| crystal | case | theory | remark | vertical charge transition level above the InP VBM (charge +1 → 0) [eV] | reorganization energy in the final charge state, q = +1 → 0 [eV] | vertical charge transition level above the InP VBM (charge 0 → +1) [eV] | reorganization energy in the final charge state, q = 0 → +1 [eV] | ΔQ (+1/0) [amu^½ Å] |
|---|---|---|---|---|---|---|---|---|
| near-interfacial O vacancy in the HfO₂/InP(001) heterostructure (In-terminated substrate) | 1.2 Å into the amorphous HfO2 from interface 1, the upper cation-terminated (001) face of InP against HfO2, at a site bonded to 2 Hf + 1 In | DFT-HSE06 | one site in one model; a metastable level; this method missed its lab check; includes rebonding | 1.78 | 0.77 | -0.11 | 1.11 | 21.2 |